Simulation summary

| Formula | Symmetry | Method | Result |
|---|---|---|---|
| tetragonal monostrontium ruthenate | I4/mcm | r2SCAN meta-GGA | principal component of the electric field gradient at the strontium site -4.66 ×10²¹ V/m²; (V_xx − V_yy)/V_zz at the Sr site 0.00; magnitude of C_Q(Sr) 34.4 MHz; Sr NQR frequency ν_NQR (highest line) 5.73 MHz; principal component of the electric field gradient at the ruthenium site 1.14 ×10²¹ V/m²; (V_xx − V_yy)/V_zz at the Ru site 0.00 |
| Sn₄YZr₆ | R3̄m | r2SCAN meta-GGA | Im ε_inter at ħω = 0.5 eV 84; Im ε_inter at ħω = 0.75 eV 53; Im ε_inter at ħω = 1 eV 27; Im ε_inter at ħω = 1.25 eV 20; Im ε_inter at ħω = 1.5 eV 16; Im ε_inter at ħω = 2 eV 16 |
| Ba₃GeP₄ | Pnma | r²SCAN+rVV10 | effective mass of holes in the b direction 0.41 m_0; hole effective mass along a 0.95 m_0; m_h* (∥ c) 1.6 m_0 |
| CrO₈S₂Tl | P3̄ | r²SCAN+U shifted to the HSE06 gap | zero-frequency electronic refractive index 1.75; ε_inf 3.08; index of refraction at 589 nm 1.78; birefringence in the long-wavelength limit 0.008; birefringence Δn at 589 nm 0.008; Abbe coefficient 41 |
| F₆RbRhSr | Imma | r2SCAN meta-GGA | principal component of the electric field gradient at the rubidium site 3.63 ×10²¹ V/m²; (V_xx − V_yy)/V_zz at the Rb site 0.17; magnitude of C_Q(Rb) 11.7 MHz; Rb NQR frequency ν_NQR (highest line) 5.89 MHz; principal component of the electric field gradient at the strontium site 8.03 ×10²¹ V/m²; (V_xx − V_yy)/V_zz at the Sr site 0.76 |
| Co₂RuSc₃ | P4/mmm | r2SCAN meta-GGA | highest spin moment in any atom-centred sphere 1.21 μ_B |
| As₂Cs₄PdS₈ | P1̄ | r²SCAN+rVV10 shifted to the HSE06 gap | principal refractive index at 589 nm (34° from a) 2.09; index of refraction at 589 nm along a principal axis tilted 41° from b 2.10; n at 589 nm along the indicatrix axis 38° from the crystallographic c axis 2.33 |
| Li₂S₄SbTb | P2/m | r2SCAN meta-GGA | electron effective mass along [010] 0.22 m_0; effective mass of electrons along the crystallographic c axis 0.54 m_0; conduction-band effective mass along the bc-plane normal 5.5 m_0 |
| CoGe₂IrSr | I4̄m2 | r2SCAN meta-GGA | computed band gap E_g 0.00 eV |
| NiRhVZn | P4mm | r2SCAN meta-GGA | bare intraband plasma frequency ħω_p 2.82 eV; minimum unscreened plasma energy over polarizations 2.54 eV; lowest plasmon excitation energy 13.41 eV; solar absorptance of an opaque sample 42 %; visible light transmission (VLT) through a 10 nm film 19 %; width of the energy range where the principal components of Re ε differ in sign 0.00 eV |
| Ga₃InLa₃ | C2/m | r2SCAN meta-GGA | g(E_F) 0.55 per eV per atom |
| CaInMg₂ | F4̄3m | r2SCAN meta-GGA | In 5s orbital occupancy per atom 1.6; E_F-referenced center of mass of the occupied In 5s partial DOS -5.75 eV; In 5p orbital occupancy per atom 3.7; E_F-referenced center of mass of the occupied In 5p partial DOS -2.12 eV |
| SrZnAl | P-6m2 | r2SCAN meta-GGA | Im ε_inter at ħω = 0.5 eV 14; Im ε_inter at ħω = 0.75 eV 41; Im ε_inter at ħω = 1 eV 32; Im ε_inter at ħω = 1.25 eV 18; Im ε_inter at ħω = 1.5 eV 20; Im ε_inter at ħω = 2 eV 6.3 |
| Cs₄CuO₂RbSe | P4/mmm | r²SCAN+rVV10 | energy above the convex hull 20 meV per atom; E_coh 3.05 eV per atom; mass density 4.27 g cm⁻³ |
| CaMn₃N₃ | P2₁/m | r2SCAN meta-GGA | formation enthalpy -0.77 eV per atom |
| Ga₄Pt₂Sr₃ | C2/m | r2SCAN meta-GGA | bare intraband plasma frequency ħω_p 4.25 eV; minimum unscreened plasma energy over polarizations 3.09 eV; lowest plasmon excitation energy 11.44 eV; plasmonic FOM (−Re ε/Im ε) at 633 nm 0.99; solar absorptance of an opaque sample 38 %; visible light transmission (VLT) through a 10 nm film 43 % |